| Formula | System | Method | Remark | Zn 1s XPS binding energy shift (initial-state approximation) referenced to the mean of all Zn sites in the defect-free film [eV] | Initial-state Zn 1s core-level shift (CLS) from the same atom's binding energy in the pristine structure [eV] |
|---|---|---|---|---|---|
| amorphous indium zinc oxide with an atomic In:Zn ratio of 1:2 | Zn atom (bonded to 4 O; 3.58 Å from the defect) at an O vacancy (charge 0; the missing O was bonded to 2 In and 1 Zn; nearest metals Zn at 1.6 Å, In at 1.7 Å, In at 1.8 Å, In at 3.3 Å and Zn at 3.6 Å) | r²SCAN | not checked against measurements; a learned potential made the glass; with the core hole its sign may differ | -0.15 | 0.06 |